{"formula": "TlNbOBr4", "sg": "P4", "xc": "r2SCAN meta-GGA", "magnetic moment [μB per atom]": 0.00}
{"formula": "PuNbC2", "sg": "I41/amd, #141", "xc": "r2SCAN meta-GGA", "largest atomic moment [μB]": 3.71, "magnetisation [T]": 0.00, "size of the spin polarisation at Fermi level [%]": 0.0, "lead of parallel spins over the best other order [meV per magnetic atom]": -87}
{"formula": "SnSb2Te4", "sg": "R-3m, #166", "experimental value": "density 6.493 g/cm³ (trigonal, calculated from lattice parameters)", "xc": "r²SCAN+rVV10", "density [g/cm³]": 6.37, "energy above competing phases [meV/atom]": 1, "cohesive energy [eV/atom]": 2.90}
{"formula": "Hg2Be2V2F13", "sg": "P-1, #2", "xc": "r²SCAN+U", "density [g/cm³]": 2.33, "energy above competing phases [meV/atom]": 36}
{"formula": "Ra2HgWO6", "sg": "I4/m, #87", "xc": "r²SCANh", "formation energy [eV per atom]": -2.33}
{"formula": "MgCoH3", "sg": "R-3c, #167", "xc": "r2SCAN meta-GGA", "largest atomic moment [μB]": 1.19, "magnetisation [T]": 0.00, "lead of parallel spins over the best other order [meV per magnetic atom]": -217}
{"formula": "ScPd2", "sg": "Immm, #71", "xc": "r2SCAN meta-GGA", "calculated band gap [eV]": 0.00}
{"formula": "Sr2Nb2O7", "sg": "Cmc21", "experimental value": "density 5.1 g/cm³ (X-ray density)", "xc": "r2SCAN meta-GGA", "density [g/cm³]": 5.14, "energy above competing phases [meV/atom]": -9, "cohesive energy [eV/atom]": 6.50}
{"formula": "dolomite-type SrSn(BO3)2", "sg": "R-3, #148", "xc": "r²SCAN+U", "density [g/cm³]": 4.51, "energy above competing phases [meV/atom]": -22}
{"formula": "CsBaTaTe4", "sg": "P21/m, #11", "xc": "DFT (PBE)", "calculated least direct gap [eV]": 1.42}
{"formula": "Y3Au4In2", "sg": "Amm2", "xc": "r2SCAN meta-GGA", "shear modulus [GPa]": 37, "Young's modulus [GPa]": 98}
{"formula": "Li2CoRhO4", "sg": "Imma, #74", "xc": "r²SCAN+U", "volume [Å³ per atom]": 8.8}
{"formula": "Rb2LiUH6", "sg": "Fm-3m, #225", "xc": "r2SCAN meta-GGA", "largest atomic moment [μB]": 2.38, "magnetisation [T]": 0.00, "lead of parallel spins over the best other order [meV per magnetic atom]": -1}
{"formula": "RbOH", "sg": "Amm2", "xc": "HSE06 hybrid DFT", "calculated least direct gap [eV]": 5.09}
{"formula": "Cs2AgF5", "sg": "F222", "xc": "HSE06 hybrid DFT", "calculated least direct gap [eV]": 2.18}
{"formula": "NaOCN", "sg": "Cm", "xc": "r2SCAN meta-GGA", "volume [Å³ per atom]": 13.7}
{"formula": "CrNiPt", "sg": "Imm2, #44", "xc": "r2SCAN meta-GGA", "volume [Å³ per atom]": 13.0}
{"formula": "YbMgSn", "sg": "P-62m, #189", "xc": "r2SCAN meta-GGA", "density [g/cm³]": 6.77, "cohesive energy [eV/atom]": 2.97, "states at Fermi level [per eV per atom]": 0.16}
{"formula": "ferroelectric sodium nitrite", "xc": "r2SCAN meta-GGA", "shear modulus [GPa]": 13, "Young's modulus [GPa]": 34}
{"formula": "La4OsI5", "sg": "C2/m, #12", "xc": "r²SCAN+rVV10", "magnetic moment [μB per atom]": 0.00}
{"formula": "Li2MnF5", "sg": "C2/c, #15", "xc": "DFT (PBE)", "shear modulus [GPa]": 20, "Young's modulus [GPa]": 52}
{"formula": "Co5B2P", "sg": "I4/mcm, #140", "xc": "DFT (PBEsol)", "magnetic moment [μB per atom]": 0.23}
{"formula": "Si3H(NH2)NCl7", "sg": "P1, #1", "xc": "r²SCAN+D4", "volume [Å³ per atom]": 22.2}
{"formula": "KBrF", "sg": "I4/mmm, #139", "xc": "HSE06 hybrid DFT", "calculated band gap [eV]": 3.19}
{"formula": "Sr2NbHO3", "sg": "Immm", "xc": "r²SCAN linear response, mean field", "mean-field Néel temperature by linear response [K]": 735}
{"formula": "Cs2MgMnF6", "sg": "Fm-3m, #225", "xc": "r²SCAN+U", "remark": "the magnetic order is undecided", "magnetic moment [μB per atom]": 0.00}
{"formula": "Mn2Fe5O12", "sg": "R-3, #148", "xc": "r²SCAN+U", "magnetic moment [μB per atom]": 0.00}
{"formula": "GeSeS", "sg": "Pm, #6", "xc": "r²SCAN with spin-orbit coupling", "band gap by r2SCAN with spin-orbit coupling [eV]": 0.69}
{"formula": "MgFeOF3", "sg": "Cc, #9", "xc": "r²SCAN+U", "formation energy [eV per atom]": -2.93}
{"formula": "K2Tl2Ni3Cl10", "sg": "I4/mmm, #139", "xc": "r²SCAN+U", "magnetic moment [μB per atom]": 0.00}
{"formula": "lithium hexafluorosilicate", "sg": "P321, #150", "experimental value": "density 2.8 g/cm³ (hexagonal)", "xc": "r2SCAN meta-GGA", "density [g/cm³]": 2.99, "energy above competing phases [meV/atom]": -78, "cohesive energy [eV/atom]": 4.84}
{"formula": "K4Te2(CO3)", "sg": "P-3m1, #164", "xc": "r2SCAN meta-GGA", "formation energy [eV per atom]": -1.54}